crystal, functional, formation energy referenced to the atom in crystalline Si [eV], E_final − E_initial for the jump [eV]
"Si diffusion step via Si(3+)–O–Si(3+) in Si(110)–SiO₂ interface model B (across 1, with Si–O–Si angle 123°)", PET-MAD (a learned potential), 4.83, -0.340